With HISS + one-dimensional multiphonon theory with HSE06 coupling, we obtain for the V_Sc defect in cubic scandium oxide (6-coordinate Sc site, mean Sc–O bond length 2.12 Å, spin-only moments 1 μB (charge +2) and 0 μB (charge +1)) (remark: the same atoms are lower as another defect; the spin is unsure; may be a broken-symmetry spin state; such values missed their lab check badly, and real capture can be far faster) a direct multiphonon capture cross-section at 300 K (hole capture at charge +1) of 1.4e-17 cm².
Calculations on the recoil ejection of Br from the surface of (0001) surface of ruthenium, initially bare, with 1.3 bromine atoms added per square nanometer (T = 0 K, cell area A = 0.76 nm², outward recoil ⊥ surface, outermost Br bound to 3 substrate Ru atoms) with r²SCAN+rVV10 on r²SCAN geometries (remark: the same calculation in r2SCAN missed its lab check on differences between elements' cohesive energies) yield a frozen-atom removal energy (to take neutral Br far away with every atom frozen) of 3.94 eV.
With ωB97X-D3(BJ), we obtain for the transition state of the gas-phase protolysis MoCp2Cl2 + HI → MoCpCl2I + CpH (elementary reaction 2 of 2 in the spin-singlet route) a Mo-C distance (bond that the reaction breaks) of 2.20 Å, a Mo-C Mayer bond order (bond that the reaction breaks) of 2.36, a H-I distance (bond that the reaction breaks) of 2.64 Å, a H-I Mayer bond order (bond that the reaction breaks) of 0.08, a Mo-I distance (bond that the reaction forms) of 4.17 Å and a Mo-I Mayer bond order (bond that the reaction forms) of 0.15.
Calculations on the transition state in the aqueous cleavage of the Ti-O bond of Ti(OSiH3)2(OH)-OSiH3 (a cluster model of a silicate of Ti) by acid hydrolysis with H3O⁺ (3 further explicit waters, etchant at 1 mol/L, hydrolysis; at this point: Ti-O breaks) with ωB97M-V/SMD//B3LYP-D4 yield a Ti-O Wiberg bond order (bond to the leaving group) of 0.04, an intrinsic atomic orbital charge on the central Ti of 1.50 e and an intrinsic atomic orbital charge on the leaving O of -0.87 e.
With transition-state theory on rev-vdW-DF2//r²SCAN+rVV10, we obtain for the reaction Al(CH3)2* → AlCH3* + CH3* (decomposition of an adsorbed fragment; the group's CH3 moves to a surface Si atom that is three or more bonds from its site, and its Al atom bonds to a surface Si atom that is two bonds from its site) at the two atoms of one dimer (Si-Al(CH3)2 and Si-CH3) on otherwise clean Si0.5Ge0.5(001)-2×1, strained to the lattice of Si (−2.0%) (2.36 nm² cell) (remark: r2SCAN+rVV10 missed its lab check on barriers; a state with two lone dangling bonds may have a lower, spin-polarized form; one random arrangement of the alloy; the surface rearranged as it relaxed) a log10 of the rate constant of crossing the barrier in s⁻¹ (from the start of the path, 400 °C) of 8.9, a log10 of the rate constant of crossing the barrier in s⁻¹ (from the start of the path, 600 °C) of 9.7, a log10 of the rate constant of crossing the barrier in s⁻¹ (from the start of the path, 800 °C) of 10.2 and a log10 of the rate constant of crossing the barrier in s⁻¹ (from the start of the path, 1000 °C) of 10.6.
Calculations on a free-standing 1.24 nm thick (010) film of TiSi2 (space group Fddd) (with a the shortest axis and c the longest, 18 atomic layers, both faces Si-terminated and cut 0.72 Å above the next Ti layer, with 4.9 H atoms/nm² adsorbed in an ordered layer on the top face, 300 K, current along [100]) with RPBE on rescaled r²SCAN geometries (remark: not checked against measurements) yield a ballistic conductance per width of 8.14 G₀/nm, a ballistic conductance per cross-sectional area of 0.505 ×10¹⁵ S/m², a ratio to the bulk's ballistic conductance per area of 0.764, a ratio to the bulk's conductivity (at the same constant relaxation time) of 0.498 and a ratio to the clean film's ballistic conductance (along the same crystal direction) of 0.882.
With r²SCAN+rVV10, we obtain for the band of the rock of CH3 bonded to Hf (the higher in wavenumber of 2 such; one mode per cell) at the reacting site after the step O-H* + Hf(MeCp)2Me(OMe) → O-Hf(MeCp)2Me* + MeOH on α-cristobalite SiO₂(101) slab bearing 4.9 single silanols (≡Si-OH) per square nanometer of surface (simulation cell of 1.6 nm²) (remark: not checked against measurements; the product may have lower forms) an infrared intensity (per cell, field normal to the surface) of 0.5 km/mol.
Calculations on the gas-phase formation of MoH₂F₄ and AlH₂F from MoHF₅ and AlH₃ via ligand exchange with CCSD(T)//ωB97X-D3(BJ) (remark: not checked against measurements; a species has a lower, rearranged form) yield a reaction enthalpy at 298 K of -147.6 kJ/mol.
With optB88-vdW//PBE0-D3(BJ), we obtain for the gas-phase reaction CH2CCHNCH2 → CH2NCHCCH + H (remark: not checked against measurements) a reaction enthalpy at 298 K of 348.7 kJ/mol.
Calculations on Hf on Y's site next to Si on Y's site in cubic Y2O3 (space group Ia-3) (in its lowest form at each charge) with DD-r²SCAN (remark: the pair may not be bound; not checked against measurements) yield a relaxation volume (charge +2, Fermi level at the valence band top) of -19.8 Å³, a relaxation volume (charge +2, Fermi level at the conduction band bottom) of -10.5 Å³, a slope of the formation energy with tensile biaxial strain in the (001) plane (charge +2, Fermi level at the valence band top, minimum over orientations) of 145 meV/%, a slope of the formation energy with tensile biaxial strain in the (001) plane (charge +2, Fermi level at the valence band top, maximum over orientations) of 218 meV/%, a slope of the formation energy with tensile strain under uniaxial stress along [110] (charge +2, Fermi level at the valence band top, minimum over orientations) of 27 meV/% and a slope of the formation energy with tensile strain under uniaxial stress along [110] (charge +2, Fermi level at the valence band top, maximum over orientations) of 106 meV/%.
With HSE06 on r²SCAN geometries, we obtain for an In atom (with a share of the trapped electrons; neighbours O at 2.12, 2.12, 2.23 and 2.23 Å; nearest metal In at 2.88 Å; 3.61 Å from the defect) at an O vacancy (charge 0; the missing O was bonded to 3 In; nearest metals In at 2.1 Å, In at 2.2 Å, In at 2.8 Å, In at 3.6 Å and In at 3.6 Å) in In-Ga-Zn oxide (amorphous, 10:1:1 metal atomic ratio) (remark: such values missed their lab check, which had only other elements; a learned potential made the glass; it may ionize in a larger cell; includes a lasting rearrangement of the glass) a quadrupole coupling C_Q of ¹¹⁵In of 253 MHz and a field-gradient asymmetry η of 0.57.
Calculations on the Ag_Al defect in corundum (alumina) (charge 0, spin 1, about C3 symmetry, nucleus: O with 4 Al at 1.85 to 1.97 Å, 4.73 Å from the atom with the most spin, mean of 3 alike) with HSE06 yield a principal ¹⁷O hyperfine value (smallest in size) of -0.51 MHz, a principal ¹⁷O hyperfine value (middle in size) of -0.53 MHz, a principal ¹⁷O hyperfine value (largest in size) of -3.62 MHz and a core-polarization part of the isotropic ¹⁷O hyperfine coupling of 0.77 MHz.
Calculations on an antiparallel bilayer of GaSe-type AlSe on SnS2 in AbC CbbC stacking (atomic planes listed from the bottom, A/B/C for anions, layers strained to share one in-plane unit cell) with LDA (remark: not checked against measurements) yield an energy relative to AbC AccA stacking of 65.44 meV per unit cell, an interlayer spacing between the facing atomic planes of 3.709 Å and an electrostatic potential step (vacuum above minus below) of 37.7 mV.
With LAK ΔSCF on r²SCAN geometries, we obtain for an O atom (bonded to 3 Hf at 2.01 to 2.22 Å; 2.9 Å from the defect's centre; 4.8 Å into the monoclinic HfO2(001) from the electrode's outer plane) at Cl on O's site (2.2 Å into the monoclinic HfO2(001) from the electrode's outer plane) in a stack of monoclinic HfO2(001) between Ti3AlC(001) electrodes (remark: atoms' shifts narrowly missed their lab check; one small model of the interface; the stack's own moments are left out; the oxide's binding energies are probably too high) a core-level O 1s binding energy (from the Fermi level, calibrated to one measured line) of 531.43 eV.
With HSE06+D3(BJ), we obtain for the hydrogen interstitial (H_i) in the vicinity of the monolayer WSe₂/a-HfO₂ interface (5.3 Å into the amorphous HfO2 from interface 1, bonded to 1 O at charge +1, bonded to 3 Hf at charge -1, Fermi level at the VBM of monolayer WSe2, against H2 molecules) (remark: one site in one model; its depth differs with its charge; not checked against measurements) a formation energy (charge +1) of -0.75 eV.
With HSE06, we obtain for the Sc_Hf–V_O complex in ordered Hf₀.₅Zr₀.₅O₂ (space group Pc) (polar orthorhombic phase, Hf and Zr in alternate (001) planes, charge 0, spin 1/2, on the O site with 2 Hf and 1 Zr at a mean 2.11 Å, about C1 symmetry, nucleus: Zr with 6 O at 2.02 to 2.22 Å, with the most spin) a quadrupole coupling eQVzz/h of ⁹¹Zr of -60.0 MHz, a field-gradient asymmetry η of 0.22, a net spin on the atom (in its Voronoi cell) of 0.246 electrons, a net s spin on the atom (in its PAW sphere) of 0.022 electrons, a net p spin on the atom (in its PAW sphere) of 0.005 electrons and a net d spin on the atom (in its PAW sphere) of 0.095 electrons.